First-principles data

CsMg2Zn2Bi3 (No. 166); PET-MAD-S 1.6 (machine-learned potential); bulk modulus K: 27 GPa
Sc6GeTe3Se2 (No. 12); PBEsol; bulk modulus K: 77 GPa
BeZn2SeTe2 (No. 156); PET-OMAD-S (machine-learned potential); bulk modulus K: 55 GPa
Ti3TaZn2C2 (No. 156); PBEsol; bulk modulus K: 145 GPa
TiRh2Al5 (No. 8); SevenNet-l3i5 (machine-learned potential); bulk modulus K: 122 GPa
Sr2TiOsO6 (No. 225); r²SCAN; bulk modulus K: 200 GPa
KAg2BiCl6 (No. 148); PET-MAD-S 1.6 (machine-learned potential); bulk modulus K: 14 GPa
HfWMn4 (No. 164); PBEsol; bulk modulus K: 269 GPa
Sc5Ir6Al (No. 71); PET-OMat-S (machine-learned potential); bulk modulus K: 170 GPa
Ti6Ge2Si (No. 189); HSE06; bulk modulus K: 149 GPa
YLuSc2O6 (No. 164); MACE-MPA-0 (machine-learned potential); bulk modulus K: 145 GPa
MgRh2S4 (No. 227); PBEsol; bulk modulus K: 109 GPa